First-principles data

CaGaB₃O₇ (Cmme) by HSE06 hybrid DFT => formation energy per atom -2.6 eV/atom